rhombohedral Mn2ScOsO6 [R3] | r2SCAN+U | crystal density 6.46 g/cm3 | formation energy with respect to competing phases 35 meV/atom
tetragonal Fe2PtGa [P4/mmm] | DFT-r2SCAN | crystal density 11.65 g/cm3 | energy of cohesion 4.78 eV per atom | density of states at the Fermi level 0.55 per eV per atom
cubic ZrFePo [F-43m] | DFT-HSE06 | calculated VBM–CBM gap 0.99 eV
orthorhombic Gd2NiCuGe2 [Pmc21] | DFT-r2SCAN | crystal density 8.73 g/cm3 | formation energy with respect to competing phases 14 meV/atom | energy of cohesion 4.78 eV per atom | density of states at the Fermi level 0.31 per eV per atom